DFT results

O_Cl in free-standing monolayer BiOCl by dielectric-dependent range-separated hybrid r2SCAN (remark: the same atoms are lower as another defect; a charge is only barely stable; such values missed their lab check) -> transition level ε(2+/1+) measured from the VBM 1.16 eV, transition level ε(2+/1+) measured down from the CBM 3.77 eV, CTL (+2/+1) w.r.t. vacuum -7.65 eV, transition level ε(1+/0) measured from the VBM 1.25 eV, transition level ε(1+/0) measured down from the CBM 3.68 eV, CTL (+1/0) w.r.t. vacuum -7.56 eV
rutile TiO2, titanium-site lithium (Li(Ti)) by r2SCAN with HSE06 band edges (remark: the host's gap is unsure; the carriers probably lie mostly on the host's atoms) -> transition level ε(1+/0) measured from the VBM 0.46 eV, transition level ε(1+/0) measured down from the CBM 2.92 eV
free-standing 1T-PtSe2 monolayer with Ni at the Pt site by rev-vdW-DF2 (remark: such values missed their lab check) -> transition level ε(0/1-) measured from the VBM 1.41 eV, transition level ε(0/1-) measured down from the CBM -0.11 eV, CTL (0/-1) w.r.t. vacuum -4.45 eV, transition level ε(1-/2-) measured from the VBM 2.25 eV, transition level ε(1-/2-) measured down from the CBM -0.95 eV, CTL (-1/-2) w.r.t. vacuum -3.61 eV
free-standing 1T-HfS2 monolayer with Nb at the Hf site by r2SCAN+rVV10 + SOC (remark: such values missed their lab check) -> transition level ε(1+/0) measured from the VBM 0.76 eV, transition level ε(1+/0) measured down from the CBM 0.81 eV, CTL (+1/0) w.r.t. vacuum -5.88 eV, transition level ε(0/1-) measured from the VBM 1.31 eV, transition level ε(0/1-) measured down from the CBM 0.25 eV, CTL (0/-1) w.r.t. vacuum -5.33 eV
tetragonal MgF2, fluorine-site arsenic (As(F)) by DD-RSH-CAM (remark: the host's gap may be too wide) -> transition level ε(3+/2+) measured from the VBM 6.67 eV, transition level ε(3+/2+) measured down from the CBM 7.53 eV, transition level ε(2+/1+) measured from the VBM 7.94 eV, transition level ε(2+/1+) measured down from the CBM 6.26 eV, transition level ε(1+/0) measured from the VBM 8.71 eV, transition level ε(1+/0) measured down from the CBM 5.49 eV
tetragonal PbTiO3 (P4mm), Bi on Pb's site by HSE06 hybrid DFT (remark: spin-orbit coupling matters here, and is left out; the host's gap is unsure; this method missed its lab check) -> transition level ε(1+/0) measured from the VBM 2.76 eV, transition level ε(1+/0) measured down from the CBM 0.39 eV
polar orthorhombic ZrO2, zirconium-site ruthenium (Ru(Zr)) by r2SCAN with HSE06 band edges (remark: less sure for a partly filled d or f shell; the host's gap may be too narrow) -> transition level ε(2+/1+) measured from the VBM 0.96 eV, transition level ε(2+/1+) measured down from the CBM 4.53 eV, transition level ε(1+/0) measured from the VBM 2.21 eV, transition level ε(1+/0) measured down from the CBM 3.29 eV, transition level ε(0/1-) measured from the VBM 2.86 eV, transition level ε(0/1-) measured down from the CBM 2.63 eV
3C-SiC (F-43m, No. 216), carbon-site barium (Ba(C)) by r2SCAN with HSE06 band edges (remark: an unsure finite-size correction) -> transition level ε(4+/3+) measured from the VBM 0.79 eV, transition level ε(4+/3+) measured down from the CBM 1.44 eV, transition level ε(3+/2+) measured from the VBM 1.11 eV, transition level ε(3+/2+) measured down from the CBM 1.12 eV
cubic GaP, carbon interstitial defect (C(i)) by HSE06 hybrid DFT (remark: a lower state may be missing; this method missed its lab check) -> transition level ε(1+/0) measured from the VBM 0.96 eV, transition level ε(1+/0) measured down from the CBM 1.30 eV, transition level ε(0/1-) measured from the VBM 1.51 eV, transition level ε(0/1-) measured down from the CBM 0.75 eV
monoclinic HfO2, hafnium-site ruthenium (Ru(Hf)), net spin 1 μB at charge -3 and 0 μB at charge -4, in a metastable form at charge -3 by HISS (remark: one charge is never the lowest (negative U); this method missed its lab check) -> transition level ε(3-/4-) measured from the VBM 5.67 eV, transition level ε(3-/4-) measured down from the CBM 0.91 eV
zinc-blende AlP (F-43m, No. 216), titanium interstitial defect (Ti(i)) by DD-RSH-CAM (remark: a lower state may be missing; less sure for a partly filled d or f shell; a charge may not be stable; this method missed its lab check) -> transition level ε(3+/2+) measured from the VBM 0.17 eV, transition level ε(3+/2+) measured down from the CBM 2.32 eV
low quartz (SiO2), silicon-site magnesium adjacent to an oxygen vacancy (Mg(Si)–V(O)), in its lowest form at each charge by HSE06 hybrid DFT (remark: its two charges lie on unlike sites or axes; not checked against measurements) -> transition level ε(1-/2-) measured from the VBM 5.28 eV, pressure coefficient of the (-1/-2) transition level relative to the valence band maximum -39 meV/GPa, pressure coefficient of the depth of the (-1/-2) charge transition level below the conduction band edge 144 meV/GPa